With TM, we obtain for RbCdBiF6 (P312) a calculated band gap Eg of 4.51 eV.
Calculations on CaCuGa6 (P4/mmm) with DFT (PBEsol) yield a ΔHf of -0.30 eV per atom.
Calculations on ZrMo5 (Cmmm) with hybrid DFT (HSE06) (remark: doubtful: the k-mesh, or the interpolation on it, may be too coarse) yield an electronic density of states near the Fermi level (within about 0.2 eV) of 0.381 states/eV per atom.
Calculations on Ni2CuAl3 (Cmmm) (at 20 GPa) with DFT (PBEsol) yield a volume per atom of 10.9 Å³ per atom.
Calculations on GaAl7Sb8 (P3m1) with hybrid DFT (HSE06) yield a calculated band gap Eg of 1.23 eV.
Calculations on Ta3Ga (P4/mmm) with DFT (PBEsol) yield a ΔHf of -0.17 eV per atom.
With hybrid DFT (HSE06), we obtain for discandium carbide (Sc2C) (P-3m1) (biaxial ε∥ = -0.5%, (0001) plane) a calculated band gap Eg of 0.00 eV.
Calculations on ZrNb2Te6 (P-31m) with optB88-vdW yield an electronic density of states near the Fermi level (within about 0.2 eV) of 0.675 states/eV per atom.
Calculations on TiPtSi (F-43m) (biaxial ε∥ = +1%, (001) plane) with PBEsol+DMFT yield a calculated band gap Eg of 0.82 eV.
Calculations on Hf3TiN4 (Pmmm) with r2SCAN+rVV10 yield an electronic density of states near the Fermi level (within about 0.2 eV) of 0.339 states/eV per atom.
Calculations on NbVFe (Imma) (+2.4% biaxial strain in the (010) plane) with PET-OMat-S (machine-learned potential) yield an elastic strain energy of 11.77 meV atom⁻¹ and a mean in-plane normal stress in the tension-positive convention of 5.349 GPa.
Calculations on CaF2-type platinum dialuminide (+2.4% strain along [111], no Poisson relaxation) with SevenNet-l3i5 (machine-learned potential) yield a softest optical mode frequency at q = 0 (negative if unstable) of 179.1 cm⁻¹.
With PBEsol+DMFT, we obtain for Nb3Mo5 (Im-3m) a highest long-lived on-site d-electron moment in the paramagnetic (PM) phase of 0.061 μB, a largest unscreened (instantaneous) d-shell local moment of 1.764 μB and a quasiparticle mass enhancement of 1.095.
Calculations on BaCa4Te5 (C2/m) ((001) plane strained biaxially by -4.5%, remaining dimensions unchanged) with DFT (PBEsol) (remark: without LO-TO splitting) yield a highest-frequency Γ mode without LO–TO splitting of 228 cm⁻¹.
Calculations on Ca2MgRh2 (Immm) with DFT-LDA yield an electronic density of states near the Fermi level (within about 0.2 eV) of 0.515 states/eV per atom.
With DFT (r2SCAN), we obtain for La2Y2PSbBi2 (P2/m) (biaxial ε∥ = +1.2%, (100) plane) a volume per atom of 32.0 Å³ per atom.
Calculations on Sb3GaS3Se3 (R3) (with the lattice vectors of In3GaS3Se3) with DFT (r2SCAN) (remark: without LO-TO splitting) yield a highest-frequency Γ mode without LO–TO splitting of 309 cm⁻¹.
Calculations on Ga3AlN4 (R3m) (+0.8% strain applied along the [11-20] axis) with GFN1-xTB (tight binding) yield a volume per atom of 12.8 Å³ per atom.
Calculations on SrMnIrAs2 (F222) with SevenNet-0 (machine-learned potential) yield a G_VRH of 18.61 GPa, a VRH Young's modulus of 50.07 GPa, a highest Γ-point phonon frequency of the simulation cell of 215.0 cm⁻¹, a VRH Poisson's ratio of 0.345, a polycrystalline longitudinal sound velocity of 3.144 km/s and a transverse elastic wave velocity in the polycrystal of 1.529 km/s.
With DFT-LDA, we obtain for MoV2N (P4/nmm) an electronic density of states near the Fermi level (within about 0.2 eV) of 0.695 states/eV per atom.
Calculations on TiNbAu (P4/nmm) (+2.4% strain applied along the [100] axis) with DFT (r2SCAN) yield a lattice parameter c of 9.186 Å, a ρ of 10.77 g/cm³, an average nearest-neighbor distance of 2.770 Å, a shortest center-to-vertex distance in the Nb coordination polyhedron of 2.803 Å, a distance from niobium to the furthest atom in its first coordination sphere of 3.419 Å and a mean ε_trans of -0.809 %.
With DFT (PBEsol), we obtain for HfRh4Zn2Ga (P4/mmm) a ρ(300 K) of 8.1 uOhm cm.
With hybrid DFT (HSE06), we obtain for MgTlSbCl6 (P312) a lattice parameter a of 6.760 Å, a lattice parameter c of 7.155 Å, a ρ of 3.302 g/cm³ and an average nearest-neighbor distance of 2.622 Å.
Calculations on nitrate of potash (KNO3) (R32) with DSH yield a calculated minimum direct band gap of 9.559 eV.